Computed values

- ordered Ta0.25Nb0.75 (Fm-3m): DFT (r2SCAN) (remark: doubtful: it includes the strain energy of another functional's geometry) mixing energy relative to Ta and Nb in the Im-3m structure -0.851 meV per atom
- ordered Ta0.5Nb0.5 (Pm-3m): WC (remark: doubtful: it includes the strain energy of another functional's geometry) mixing energy relative to Ta and Nb in the Im-3m structure -1.269 meV per atom